{"formula": "SrCrO4", "sg": "I41/amd", "observed": "SrCrO4 (P21/c): refractive index 2.01", "xc": "GGA-PBEsol", "frequency of the lowest Γ-point optical mode (negative values denote imaginary frequencies) [cm⁻¹]": 62.38, "mean high-frequency relative permittivity": 3.396, "polarization-averaged long-wavelength refractive index": 1.843, "refractive index difference ne − no": 0.126}
{"formula": "ordered BaZr₀.₅Ti₀.₅O₃", "sg": "P4/mmm", "case": "+2% biaxial strain parallel to (110), zero out-of-plane strain", "xc": "GGA-PBE", "remark": "doubtful", "elastic strain energy [meV per atom]": 11.87}
{"formula": "Hf₃CoNiSi₃", "sg": "Amm2", "case": "+1.6% biaxial strain parallel to (001), zero out-of-plane strain", "xc": "GGA-PBE", "⟨dNN⟩ [angstrom]": 2.481, "shortest bond length from Hf to its first coordination sphere [angstrom]": 2.715, "distance from Hf to its farthest first-shell neighbor [angstrom]": 3.481}
{"formula": "Ta₃C₂Si", "sg": "P6₃/mmc", "case": "-0.5% equibiaxial strain in (0001)", "xc": "PET-OMat-S (machine-learned potential)", "elastic strain energy [meV per atom]": 0.752, "half-trace of the in-plane stress tensor (compression negative) [GPa]": -1.889}
{"formula": "SnPt₂S₆", "sg": "P-31m", "case": "+1% equibiaxial strain in (0001)", "xc": "PBE+D3(BJ)", "perpendicular strain ε⊥ along the (0001) normal [%]": -1.405}
{"formula": "ordered Sn₀.₅Ge₀.₅S₁.₅Se₀.₅", "sg": "P1", "case": "+1.5% equibiaxial strain in (001)", "xc": "DFT-LDA", "elastic strain energy [meV per atom]": 0.422, "half-trace of the in-plane stress tensor (compression negative) [GPa]": 0.155}
{"formula": "ordered Cd₀.₇₅Zn₀.₂₅Te₀.₅Se₀.₅", "sg": "Amm2", "xc": "GGA-PBEsol", "hole conductivity effective mass (directional harmonic mean) [m₀]": 0.124}
{"formula": "ordered Ni₂Ge₀.₅Si₀.₅", "sg": "Pmc2₁", "case": "-1.6% equibiaxial strain in (100)", "xc": "GGA-PBEsol", "V/N [Å^3/atom]": 10.9}
{"formula": "InAlNSb", "sg": "P3m1", "case": "+2% uniaxial strain along [0001]", "xc": "PET-OMat-S (machine-learned potential)", "V/N [Å^3/atom]": 22.4}
{"formula": "TaW", "sg": "Cmmm", "xc": "DFT-LDA", "remark": "without LO-TO splitting", "highest optical phonon frequency at Γ [cm⁻¹]": 208}
{"formula": "AuCoAs₂", "sg": "P-3m1", "case": "+3% equibiaxial strain in (10-10)", "xc": "GGA-PBE", "c-axis length [angstrom]": 5.491, "ρ_calc [g/cm3]": 9.635, "⟨dNN⟩ [angstrom]": 2.489, "shortest bond length from Co to its first coordination sphere [angstrom]": 2.403, "distance from Co to its farthest first-shell neighbor [angstrom]": 2.745}
{"formula": "CsInTi₂O₆", "sg": "P4/mmm", "xc": "SevenNet-l3i5 (machine-learned potential)", "heat of formation [eV atom⁻¹]": -2.16}
{"formula": "Ga2Al5P2As5", "sg": "R3m", "case": "-4.5% uniaxial strain along [1-100]", "xc": "GFN1-xTB (tight binding)", "V/N [Å^3/atom]": 21.7}
{"formula": "MgNiTi2O6", "sg": "R3", "xc": "GGA-PBEsol", "cell length a [angstrom]": 5.019, "c-axis length [angstrom]": 13.75, "ρ_calc [g/cm3]": 4.561, "⟨dNN⟩ [angstrom]": 1.899, "shortest bond length from Ti to its first coordination sphere [angstrom]": 1.865, "distance from Ti to its farthest first-shell neighbor [angstrom]": 2.097}
{"formula": "TiVMoN3", "sg": "P3m1", "xc": "GGA-PBE", "V/N [Å^3/atom]": 9.5}
{"formula": "GaB₃N₂P₂", "sg": "Imm2", "case": "-0.8% equibiaxial strain in (010)", "xc": "PBE+D3(BJ)", "cell length a [angstrom]": 2.977, "lattice constant b [angstrom]": 15.07, "c-axis length [angstrom]": 5.051, "ρ_calc [g/cm3]": 2.816, "⟨dNN⟩ [angstrom]": 1.700, "shortest bond length from N to its first coordination sphere [angstrom]": 1.424}
{"formula": "PtZnSn₂", "sg": "P-3m1", "xc": "GGA-PBE", "V/N [Å^3/atom]": 22.2}
{"formula": "TiN", "sg": "Fm-3m", "case": "fixed ZrN cell", "observed": "unstrained TiN (cubic, Fm-3m): bulk modulus 325 GPa", "xc": "RPBE", "B0 [GPa]": 80}
{"formula": "SrMnOTe", "sg": "Cmcm", "xc": "GGA-PBEsol", "density of states within about 0.2 eV of the Fermi energy [states/eV per atom]": 0.325, "spin polarization near the Fermi level [%]": -21.29, "maximum local spin moment [Bohr magnetons]": 3.012}
{"formula": "ZrNbCl₆", "sg": "Fm-3m", "xc": "GGA-PBE", "frequency of the lowest Γ-point optical mode (negative values denote imaginary frequencies) [cm⁻¹]": -39.24}
{"formula": "SbAgSn2Al2", "sg": "P-6m2", "case": "at 3 GPa", "xc": "PBE+D3", "V/N [Å^3/atom]": 21.6}
{"formula": "InGa₂P₂As", "sg": "Imm2", "case": "under uniaxial strain of -2.4% in the [100] direction", "xc": "MACE-MPA-0 (machine-learned potential)", "V/N [Å^3/atom]": 23.4}
{"formula": "orthorhombic tridymite (SiO2)", "sg": "C2221", "case": "+1.6% uniaxial strain along [100], other dimensions held", "xc": "non-SCC DFTB (tight binding)", "elastic strain energy [meV per atom]": 0.677, "tension-positive uniaxial stress [GPa]": 0.998}
{"formula": "wurtzite SiC", "case": "input structure: wurtzite (B4)", "xc": "WC", "elastic modulus C33 [GPa]": 544.6, "elastic modulus C44 [GPa]": 154.0}